Computed values

| Formula | Case | Method | Remark | Result |
|---|---|---|---|---|
| bare alpha-Al$_{2}$O$_{3}$ (0001) | surface Al atom (bonded to 3 O, and to N of the adsorbate; 0.3 Å above the adsorbate-free surface's top heavy atom; one of 2 alike) beside reacted ZrCp(NMe2)3 (split into C6H18N3Zr (on Al and O) and C5H5 (on Al)), coverage 0.73 per nm² | HSE06 ΔSCF on r2SCAN+rVV10 geometries | its lab check passed, but had no case like this; its calibration, in a metal, may not carry over; other products may be lower | core-level Al 2p3/2 binding energy (from the vacuum level of the adsorbate-free surface, calibrated to one measured line) 78.12 eV |
| dimerized Si(100) (2×1) fully covered by OH/H pairs, one per dimer, with the OH groups in line along one side of the row | Al atom (bonded to 2 C and Cl, and to O of the surface) of intact adsorbed AlMe2Cl, coverage 0.85 per nm² | r2SCAN ΔSCF on r2SCAN+rVV10 geometries | its lab check passed, but had no case like this; its calibration, in a metal, may not carry over | core-level Al 2p3/2 binding energy (from the vacuum level of the adsorbate-free surface, calibrated to one measured line) 77.85 eV |
| clean NiAl(110) | surface Al atom (bonded to 6 Ni and 4 Al, and to Br of the adsorbate; 0.1 Å above the adsorbate-free surface's top heavy atom; one of 2 alike) beside reacted SiBr4 (split into Br3Si (on Al and Ni) and Br (on Al and Ni)), coverage 1.08 per nm² | PBEsol ΔSCF on r2SCAN+rVV10 geometries | its lab check passed, but had no case like this; its calibration, in a metal, may not carry over; other products may be lower | core-level Al 2p3/2 binding energy (from the Fermi level, calibrated to one measured line) 72.79 eV |
| clean RuAl(110) | surface Al atom (bonded to 6 Ru and 3 Al, and to 2 Si of the adsorbate; level with the adsorbate-free surface's top heavy atom) beside reacted trisilylamine (split into H4NSi3 (on Al and Ru) and 5 × H (on Ru)), coverage 1.00 per nm² | PBEsol ΔSCF on r2SCAN+rVV10 geometries | its lab check passed, but had no case like this; its calibration, in a metal, may not carry over; other products may be lower | core-level Al 2p3/2 binding energy (from the Fermi level, calibrated to one measured line) 72.21 eV |
| bare AlN(10-10) | surface Al atom (bonded to 3 N, and to O of the adsorbate; 0.1 Å below the adsorbate-free surface's top heavy atom) beside intact adsorbed MeOH, coverage 1.08 per nm² | HSE06 ΔSCF on r2SCAN+rVV10 geometries | its lab check passed, but had no case like this; its calibration, in a metal, may not carry over; at best metastable, as a reacted form is lower | core-level Al 2p3/2 binding energy (from the vacuum level of the adsorbate-free surface, calibrated to one measured line) 78.08 eV |
| pristine Al(111) | surface Al atom (bonded to 9 Al, and to Hf of the adsorbate; 0.1 Å below the adsorbate-free surface's top heavy atom; one of 3 alike) beside the adsorbed product of the step Hf(NMe2)4 → Hf(NMe2)3* + NMe2*, coverage 0.91 per nm² | PBEsol ΔSCF on r2SCAN+rVV10 geometries | its lab check passed, but had no case like this; the product may have lower forms | core-level Al 2p3/2 binding energy (from the Fermi level, calibrated to one measured line) 72.45 eV; core-level Al 2p3/2 binding-energy shift (relative to the substrate's own line) -0.19 eV |